r2SCAN on HSE06 geometries predicts that S on N's site next to a vacancy of N in BN (F-43m) (charge +1, spin 1/2, about Cs symmetry) (remark: a lower, rearranged state exists) has a net spin on all the B atoms of 0.83 electrons, a net spin on all the N atoms of 0.16 electrons and a net spin on all the S atoms of 0.01 electrons.

PBEsol on HSE06 geometries predicts that B on Si's site next to N on O's site in HfSiO4 (I41/amd) (charge +3, spin 1/2, about C1 symmetry) has a net spin on all the B atoms of 0.00 electrons, a net spin on all the Hf atoms of 0.04 electrons, a net spin on all the N atoms of 0.67 electrons, a net spin on all the O atoms of 0.28 electrons and a net spin on all the Si atoms of 0.00 electrons.